Simulation summary

At the r2SCAN+rVV10 level, Hg$_{2}$ZnO$_{3}$ (space group Pc, No. 7) shows a calculated minimum direct energy gap of 1.29 eV.

According to hybrid DFT (HSE06), BeB$_{4}$C$_{2}$N$_{2}$ (space group Pnma, No. 62) has a calculated minimum direct energy gap of 1.31 eV.

At the hybrid DFT (HSE06) level, wurtzite-derived Mg2SbN3 (space group Cmc21) shows a calculated minimum direct energy gap of 2.73 eV.

According to hybrid DFT (HSE06), ZrSe$_{2}$S (space group P2$_{1}$/m, No. 11) has a calculated minimum direct energy gap of 1.37 eV.